Computed values

(0001) cleavage through a layer of substitutional Pt on Co sites in cobalt (P6₃/mmc) (4.78 Pt atoms/nm² (1 per 4 primitive surface cells), charge-neutral supercell, cleaved between atomic layers 1.98 Å apart) was studied in DFT-PBEsol (remark: this method missed its lab check), where its segregation energy per Pt atom from the bulk to the relaxed fracture surface (negative for an embrittler) equals -0.60 eV and its relaxed (W_sep − W_sep,pure)/W_sep,pure equals -9.0 %.